[DFT-r2SCAN] orthorhombic BaYAgSe₃ (space group Cmcm, No. 63): compression modulus = 48 GPa
[PET-OMAD-S (machine-learned potential)] trigonal TaW₃C₂N₂ (space group P3m1, No. 156): compression modulus = 359 GPa
[rVV10] trigonal Zn₂SeCl₂ (space group P-3m1, No. 164): compression modulus = 36 GPa
[PET-OMAD-S (machine-learned potential)] orthorhombic SnPbSi₂O₈ (space group Cmm2, No. 35): compression modulus = 206 GPa
[PET-OMAD-S (machine-learned potential)] K2HfNbO6 (space group Fm-3m): compression modulus = 160 GPa
[DFT-PBEsol] hexagonal Ti₂RuAgAl₂ (space group P-6m2, No. 187): compression modulus = 148 GPa
[DFT-PBEsol] tetragonal Cs₃KSe₂ (space group P-4m2, No. 115): compression modulus = 14 GPa
[DFT-PBEsol] CsCl-type SrO: compression modulus = 100 GPa; vs measured: SrO (Fm-3m): bulk modulus = 84.4 GPa (240 K, from single-crystal elastic constants)
[DFT-PBEsol] tetragonal Fr₂NaH₃ (space group I4/mmm, No. 139): compression modulus = 10 GPa
[DFT-PBEsol] tetragonal HfZrMoCo (space group P4mm, No. 99): compression modulus = 166 GPa
[DFT-PBEsol] Mg3HgSSe3 (space group Amm2): compression modulus = 50 GPa
[PET-OMat-S (machine-learned potential)] BaAgSiGe2 (space group I4mm): compression modulus = 57 GPa
[SevenNet-0 (machine-learned potential)] monoclinic K₂LaYO₄ (space group P2/m, No. 10): compression modulus = 72 GPa
[DFT-PBEsol] rhombohedral Zr₂In₂N (space group R-3m, No. 166): compression modulus = 114 GPa
[DFT-PBEsol] hexagonal CdCu₆Si (space group P-6m2, No. 187): compression modulus = 150 GPa
[MACE-MPA-0 (machine-learned potential)] SrCaAgBi (space group F-43m): compression modulus = 30 GPa
[PET-MAD-S 1.6+D3(BJ) (machine-learned potential)] Li2Ga2Se3Te (space group C2): compression modulus = 37 GPa
[HSE06+D3(BJ)] trigonal TaZrS₃Te (space group P3m1, No. 156): compression modulus = 57 GPa
[SevenNet-0 (machine-learned potential)] Li2NbPO6 (space group R-3): compression modulus = 181 GPa
[DFT-PBEsol] Ti2Nb4N3 (space group Cm): compression modulus = 257 GPa
[DFT-PBEsol] tetragonal NbW₂Au₃ (space group P4/mmm, No. 123): compression modulus = 242 GPa
[rVV10] triclinic As₅P₃ (space group P1, No. 1): compression modulus = 32 GPa
[PET-MAD-S 1.6 (machine-learned potential)] BeCdSSe (space group R3m): compression modulus = 61 GPa
[PET-OMAD-S (machine-learned potential)] PtCu (space group Pmmn): compression modulus = 208 GPa
[DFT-PBEsol] Cs2CdCl2Br2 (space group I4/mmm): compression modulus = 18 GPa
[DFT-PBEsol] monoclinic Ag₂ThAu₂Se₄ (space group C2/m, No. 12): compression modulus = 64 GPa
[CAM-B3LYP] MgCdZn2S4 (space group I-42m): compression modulus = 69 GPa
[PET-MAD-S 1.6+D3(BJ) (machine-learned potential)] SrSF6 (space group C2): compression modulus = 29 GPa
[DFT-PBEsol] CaYPd4Zn2 (space group P-6m2): compression modulus = 89 GPa
[DFT-PBEsol] monoclinic Sc₄Te₅Se (space group C2, No. 5): compression modulus = 55 GPa
[HSE12s] tetragonal CaNiC (space group P4₂/mmc, No. 131): compression modulus = 102 GPa
[DFT-PBEsol] YZrInGa (space group P4mm): compression modulus = 86 GPa